Calculated properties

1. one NH3 molecule on free-standing monolayer h-BN with a triangular nine-atom hole (six B and three N) whose 9 rim atoms each carry one H: r²SCAN+rVV10 (remark: r2SCAN+rVV10 missed its lab check on the few such cases measured; only a gas that has settled in a well meets a barrier) saddle-point energy for passage through the sheet, referenced to the gas phase -0.234 eV